Computed values

r²SCAN+rVV10 run on HfZr2Se6 (space group P-31m) (remark: doubtful: it includes the strain energy of another functional's geometry) finished: formation energy per atom = -1.6 eV/atom
rev-vdW-DF2 run on 4H-niobium(IV) selenide (space group P-6m2), freestanding sheet, 1 monolayer (remark: doubtful: it includes the strain energy of another functional's geometry) finished: formation energy per atom = -0.8 eV/atom
MACE-MPA-0+D3(BJ) (machine-learned potential) run on Sn4MgCd3O8, freestanding sheet finished: formation energy per atom = -1.2 eV/atom
PET-OMAD-S (machine-learned potential) run on InAlAsBi (space group R3m) finished: formation energy per atom = -0.1 eV/atom
PBE+D3 run on Bi3SbS3Te3 (space group Pm) (remark: doubtful: it includes the strain energy of another functional's geometry) finished: formation energy per atom = -0.3 eV/atom
r2SCAN meta-GGA run on Pd6Si2Ge (space group P-6) (remark: doubtful: it includes the strain energy of another functional's geometry) finished: formation energy per atom = -0.6 eV/atom
DFT (PBEsol) run on In4GaSb2As3 (space group Cm) finished: formation energy per atom = -0.1 eV/atom
vdW-DF2 run on SnGeSi2O8 (space group C2) finished: formation energy per atom = -2.0 eV/atom
DFT (PBE) run on rock-salt ScN (space group Fm-3m) (remark: doubtful: it includes the strain energy of another functional's geometry) finished: formation energy per atom = -1.9 eV/atom; vs measured: formation enthalpy = -67.5 kcal/mol
PET-MAD-S 1.6 (machine-learned potential) run on NbMoAs2 (space group P21/m) finished: formation energy per atom = -0.5 eV/atom
DFT (PBEsol) run on Na2Ge2Se5 (space group Cmcm) finished: formation energy per atom = -0.6 eV/atom
PBE+D3(BJ) run on ZnGeBr6 (space group R3), freestanding sheet, 1 monolayer finished: formation energy per atom = -0.8 eV/atom
PET-OMat-S (machine-learned potential) run on HfSSe (space group P3m1) (remark: doubtful: it includes the strain energy of another functional's geometry) finished: formation energy per atom = -1.4 eV/atom
DFT-LDA run on SnSi3Ge2C2 (space group Cm) (remark: doubtful: it includes the strain energy of another functional's geometry) finished: formation energy per atom = 0.4 eV/atom
r2SCAN meta-GGA run on Ge2SbAsTe5 (space group P3m1) (remark: doubtful: it includes the strain energy of another functional's geometry) finished: formation energy per atom = 0.0 eV/atom
MACE-MPA-0 (machine-learned potential) run on Nb2CrMnP2 (space group Pmn21) finished: formation energy per atom = -0.8 eV/atom
DFT (PBE) run on HfTiNb4Mn2P4 (space group Pm) (remark: doubtful: it includes the strain energy of another functional's geometry) finished: formation energy per atom = -0.8 eV/atom
SCAN run on chalcopyrite cadmium germanium diarsenide (space group I-42d) (remark: doubtful: it includes the strain energy of another functional's geometry) finished: formation energy per atom = -0.1 eV/atom; vs measured: formation enthalpy = -64.8 kJ/mol
PET-OMAD-S (machine-learned potential) run on BeTiB (space group P-6m2) finished: formation energy per atom = -0.6 eV/atom
revPBE run on Bi3SbSe3Te3, sheet (remark: doubtful: it includes the strain energy of another functional's geometry) finished: formation energy per atom = -0.2 eV/atom
SevenNet-0 (machine-learned potential) run on In2Al2S5O (space group C2) finished: formation energy per atom = -0.9 eV/atom
r2SCAN meta-GGA run on ZrNb3C4 (space group R-3m) finished: formation energy per atom = -0.8 eV/atom
PET-OMAD-S (machine-learned potential) run on Hf3As2S3 (space group P-62m) finished: formation energy per atom = -1.2 eV/atom
DFT-LDA run on Y3ScCu4 (space group Im-3m) finished: formation energy per atom = -0.2 eV/atom